Calculations on tetragonal Pt4NiCu3 (space group P4/mmm) (ε_[100] = +3%, uniaxial) with rVV10 yield a magnetic moment of 0.21 μB/atom.